## YScPt4Al2 [P-6m2]
DFT (r2SCAN) results
volume per atom: 17.8 A^3/atom

## Mo2CrIr5 [Amm2], iridium-193 Mössbauer spectra
DFT (r2SCAN) results
mean isomer shift δ with respect to metallic iridium: 0.75 mm/s

## Li2Sc2IrPdSn2 [P-4m2], iridium-193 Mössbauer spectra
DFT (r2SCAN) results
isomer shift at Ir nuclei with respect to a metallic Ir absorber: 0.18 mm/s

## Mn2Al3 [I4/mmm]
DFT (r2SCAN) results
optical reflectivity R at 450 nm: 57 %
optical reflectivity R at 550 nm: 58 %
optical reflectivity R at 633 nm: 59 %
optical reflectivity R at 650 nm: 60 %

## MgTi5Mn4 [P4/mmm]
DFT (r2SCAN) results
volume magnetization μ0M: 0.15 T
spin polarization at EF: -63 %

## K3Fe2(PO4)3 [C2/c]
r2SCAN+U shifted to the HSE06 gap results
zero-frequency electronic refractive index: 1.67
ε∞: 2.79
index of refraction at 589 nm: 1.71
double refraction at long wavelengths: 0.040
birefringence value (Δn) at λ = 589 nm: 0.047
constringence: 24

## La2RuSi2 [C2/m]
DFT (r2SCAN) results
mean Bader atomic volume of lanthanum: 24.2 Å3
mean Bader atomic volume of ruthenium: 21.7 Å3
mean Bader atomic volume of silicon: 22.2 Å3

## Pd4Cu3Sb2 [C2/m]
DFT (r2SCAN) results
optical reflectivity R at 450 nm: 50 %
optical reflectivity R at 550 nm: 51 %
optical reflectivity R at 633 nm: 53 %
optical reflectivity R at 650 nm: 55 %

## SrPd3Ga5 [Cmcm]
DFT (r2SCAN) results
color coordinate L*: 81
color coordinate a*: 4
b*: 9
CIELAB chroma C*: 10

## NaInNpS4 [Imma]
r2SCAN+rVV10 shifted to the HSE06 gap results
zero-frequency electronic refractive index: 2.29
ε∞: 5.24
index of refraction at 589 nm: 2.42
double refraction at long wavelengths: 0.131
birefringence value (Δn) at λ = 589 nm: 0.176
optical absorption edge at 1 μm⁻¹ (direct transitions only): 2.64 eV

## LiTaTe3O12 [P1]
DFT (r2SCAN) results
mean Bader atomic volume of lithium: 2.9 Å3
mean Bader atomic volume of tantalum: 8.9 Å3
mean Bader atomic volume of tellurium: 8.3 Å3
mean Bader atomic volume of oxygen: 13.3 Å3

## YTi2Ru3 [P4/mmm]
DFT (r2SCAN) results
intraband plasma frequency: 4.96 eV
RMS Fermi velocity: 6.87 ×10⁵ m/s
figure of merit ρ0λ: 14.5 ×10⁻¹⁶ Ω m²
minimum unscreened plasma frequency: 4.59 eV
largest intraband plasma frequency: 5.13 eV
ρλ along the most favorable axis: 13.8 ×10⁻¹⁶ Ω m²

## Ba2InSbO6 [Fm-3m]
DFT (r2SCAN) results
shortest Sb–O bond length: 1.99 angstrom
shortest In–O bond length: 2.16 angstrom
shortest Ba–O bond length: 2.93 angstrom

## Cs2PbBr3Cl [Immm]
r2SCAN+rVV10 results
electron effective mass for density of states calculations: 1.1 mₑ
conduction band effective density of states Nc at 300 K: 2.8e+19 cm^-3
energy of the next conduction band above the lowest one: 0.16 eV
hole effective mass mh*: 0.34 mₑ
hole density-of-states effective mass: 1.0 mₑ
NV (300 K): 2.6e+19 cm^-3

## AlN [F-43m]
hybrid DFT (HSE06) results
calculated E_gap: 4.55 eV
measured: band gap 5.34 eV (zincblende)

## Fe2O(BO3) [Pmc21]
r2SCAN+U results
band-gap shift per unit pressure: 2.8 meV/GPa
calculated volume deformation potential of the band gap aV: -0.45 eV
calculated volume deformation potential of the minimum direct band gap: -0.49 eV
logarithmic derivative of the magnetic moment with respect to volume: 0.04
bulk modulus −V(∂P/∂V): 161 GPa

## Zr2Nb4Ge3C3 [C2/c]
DFT (r2SCAN) results
shortest Nb–C bond length: 2.20 angstrom
shortest Zr–C bond length: 2.30 angstrom
shortest Nb–Ge bond length: 2.77 angstrom

## SrCu2Sn2 [C2/m]
DFT (r2SCAN) results
occupation n_3d per Cu atom: 9.8
normalized first moment of the occupied Cu 3d projected density of states about EF: -3.16 eV
occupation n_5s per Sn atom: 1.6
normalized first moment of the occupied Sn 5s projected density of states about EF: -7.27 eV
occupation n_5p per Sn atom: 3.3
normalized first moment of the occupied Sn 5p projected density of states about EF: -2.57 eV

## Y2Nb4Zn3C3 [C2/c]
DFT (r2SCAN) results
volume per atom: 15.8 A^3/atom

## PbPa2Se6 [P-31m]
r2SCAN+rVV10 results
CBM effective mass: 14.00 mₑ

## C24H27NO6 [P1]
r2SCAN+rVV10 shifted to the HSE06 gap results
optical absorption edge at 1 μm⁻¹ (direct transitions only): 3.62 eV
calculated excess of the optical onset over the energy gap: 0.01 eV
optical absorption edge at 10 μm⁻¹ (direct transitions only): 3.62 eV
absorption coefficient at 589 nm from direct transitions: 0.00 per μm
limiting efficiency of a 0.5-micrometre-thick solar cell based on the direct absorption spectrum: 0.8 %

## Ba2NiPtO6 [Fm-3m]
r2SCAN+U results
volume per atom: 13.1 A^3/atom

## BiNiRhO6 [P42nm]
r2SCAN+U results
magnitude of the spin contribution to the nickel magnetic moment in the presence of SOC: 1.65 μ_B
magnitude of the spin contribution to the rhodium magnetic moment in the presence of SOC: 0.81 μ_B

## ZnPt3O6 [Cmmm]
r2SCAN shifted to the HSE06 gap results
calculated excess of the optical onset over the energy gap: 0.15 eV
optical absorption edge at 10 μm⁻¹ (direct transitions only): 1.69 eV
limiting efficiency of a 0.5-micrometre-thick solar cell based on the direct absorption spectrum: 28.8 %

## Eu3Ag2In9 [Immm]
DFT (r2SCAN) results
nearest-neighbour spacing d(In–In): 2.86 angstrom
shortest Ag–In bond length: 2.89 angstrom
shortest Eu–Ag bond length: 3.37 angstrom
shortest Eu–In bond length: 3.42 angstrom

## C22H24N4O10 [P-1]
r2SCAN+rVV10 results
electron effective mass me* at 16° to [1−10]: 0.74 mₑ
electron effective mass me* at 13° to [110]: 3.9 mₑ

## Y3Sc [Pmm2]
DFT (r2SCAN) results
volume per atom: 31.5 A^3/atom

## K2ThPuTe4 [P2/m]
r2SCAN+rVV10 results
density of states at the Fermi level with spin-orbit coupling: 0.66 per eV per atom

## Sc3MgN [Cm]
DFT (r2SCAN) results
volume magnetization μ0M: 0.086 T
spin polarization at EF: -4 %

## C4H10Sb [P-1]
r2SCAN+rVV10 results
calculated Eg (direct): 1.50 eV
bandgap calculated with spin–orbit coupling (SOC): 1.48 eV

## CrSb2S6 [C2/m]
r2SCAN+rVV10 results
N(EF): 0.26 per eV per atom

## YCoIn4Ga [P4/mmm]
DFT (r2SCAN) results
remark: metallic, and in good metals electrons carry most of the heat
B/G ratio: 1.80
longitudinal speed of sound: 4.23 km s⁻¹
sound velocity vT (shear mode): 2.39 km s⁻¹
mean acoustic wave velocity: 2.66 km s⁻¹
Debye temperature: 287 K
κL,min: 0.66 W/m-K